First-principles data

Calculations on the gas-phase reaction MoO2Br2 + Si(NH2)3 → MoOBr2 + Si(O)(NH2)3 (second reactant: a molecular model of a K centre, which is a threefold Si with an unpaired electron; surface modeled: silicon nitride) with ωB97X-D3(BJ) yield a R_Mo–O (reacting bond in reactant 1) of 1.66 Å, a first-reactant Mayer bond order for the Mo–O bond that undergoes reaction of 2.00 and a q$_{Hirshfeld}$(Mo) in the first reactant of 0.83 e.
With r2SCAN ΔSCF on HSE06 geometries, we obtain for an O atom (bonded to 3 Hf at 2.04 to 2.12 Å; 1.3 Å from the defect's centre; 5.4 Å into the amorphous HfO2 from the interface) at an O vacancy (charge +2; 5.5 Å into the amorphous HfO2 from the interface) in a stack of amorphous HfO2 on amorphous In3GaZn2O8 (remark: atoms' shifts narrowly missed their lab check; one small model of the interface; includes a wider rearrangement of the stack; atoms move off their sites) a defect-induced shift in the O 1s binding energy of the same atom of 1.04 eV.
Calculations on Pd segregant at the N-terminated Ru(0001)/TiN(111) coincidence interface (most stable site, one solute atom per 1.01 nm², matched at 16:13 surface cells, rotated by 13.9°, TiN strained by 0.3% and 0.3%) with r2SCAN meta-GGA (remark: an idealized interface, with no sites tried inside the TiN) yield a d$_{min}$(Pd-N) at the Pd solute of 2.36 Å, a d$_{min}$(Pd-Ru) at the Pd solute of 2.62 Å, a d$_{min}$(Pd-Ti) at the Pd solute of 2.98 Å, a Bader charge on the Pd solute atom of -0.01 e, a Hirshfeld magnetic moment of the Pd solute of 0.00 μB and a Voronoi atomic volume of segregated Pd of 13.3 Å³.
Calculations on the band of the bend of OH bonded to Si (the 2nd highest in wavenumber of 6 such; one mode per cell) at the reacting site before the step Si-O-H* + HfCl4 → Si-O-HfCl3* + HCl (earlier: SiCl4 binds at O-H and loses Cl as HCl, then H2O replaces the grafted group's Cl with OH, releasing HCl (three times)) on α-cristobalite SiO$_{2}$(101) surface with 4.9 single silanol groups per nm² (1.6 nm² cell) with r2SCAN+rVV10 (remark: not checked against measurements) yield an integrated IR absorption intensity per cell, polarised along the surface normal of 20 km/mol.